DFT results

crystal & case & method & remark & interaction energy at a separation of 0.9 Å [eV] & interaction energy at a separation of 1 Å [eV] & interaction energy at a separation of 1.1 Å [eV] & interaction energy at a separation of 1.2 Å [eV] & interaction energy at a separation of 1.3 Å [eV] & interaction energy at a separation of 1.4 Å [eV] \\
\hline
isolated Cd⁰–Xe⁰ atom pair & lowest electronic state found, relative to the separate atoms & scalar-relativistic CCSD(T) & not checked against measurements & 475.9 & 302.7 & 194.4 & 127.2 & 85.01 & 57.98 \\